Computed values

* an α-In2Se3-type monolayer of In2Se3, at +2% biaxial strain, relaxed from a polar start, fourfold metal below and sixfold above: DFT (r2SCAN) (remark: not checked against measurements) in-plane lattice constant 4.134 angstrom, vertical distance between the topmost and bottommost atoms 6.63 angstrom, height of the middle anion above the metals' mean 0.427 Å, perpendicular 2D polarization P_⊥ (positive from bottom to top) -11.52 pC/m, voltage of the top-side vacuum with respect to the bottom-side vacuum -1.301 V, mean in-plane 2D stress (positive if tensile) 1.89 N/m
* pristine am-InGaZnO₄ surface, surface Zn atom (bonded to 3 O, and to N of the adsorbate; 1.5 Å below the adsorbate-free surface's top heavy atom) beside intact adsorbed trisilylamine, 0.86 nm⁻² coverage: PBEsol ΔSCF on r2SCAN+rVV10 geometries (remark: its lab check passed, but had no case like this; one small patch, and a learned potential made the glass; its calibration, in a metal, may not carry over; at best metastable, as a reacted form is lower) BE(Zn 2p3/2) relative to E_vac of the surface prior to adsorption (single-line experimental calibration) 1027.28 eV
* amorphous indium gallium oxide with an atomic In:Ga ratio of 3:1, In atom (bonded to 5 O and 1 H; to 6 O without the defect; 1.95 Å from the defect) at an O vacancy holding two H (charge 0; as two H on metals; the missing O was bonded to 2 In and 2 Ga; nearest metals Ga at 2.1 Å, In at 2.1 Å, Ga at 2.2 Å, In at 2.5 Å and Ga at 3.3 Å): DFT (r2SCAN) (remark: not checked against measurements; a learned potential made the glass; with the core hole its sign may differ) initial-state contribution to the In 1s binding energy shift from the average over In atoms in the defect-free film 0.12 eV, initial-state contribution to the In 1s binding energy shift, referenced to the same atom with no defect present 0.26 eV
* H₂F₃⁻-induced Si–Si cleavage of Si(SiH₃)F₂-SiH₃ in water (cluster model for Si), 3 extra explicit H2O, [etchant] = 1 M, associative pathway: ωB97M-V/SMD//B3LYP-D4 (remark: this method missed its lab check) Gibbs free energy of the reactant complex relative to the separated reactants at 25 °C 13.3 kJ mol⁻¹, ΔG for forming the first intermediate, an adduct, from the separate reactants at 25 °C -4.9 kJ mol⁻¹, ΔG(separated reactants → Int2) at 25 °C, with the bond cleaved and a new substituent on the central atom 52.5 kJ mol⁻¹, free energy of TS3 with respect to the isolated reactants at 25 °C for Si–F bond formation with 3 hydrogen transfers 55.4 kJ mol⁻¹, ΔG of the product complex vs. separated reactants (25 °C) -136.8 kJ mol⁻¹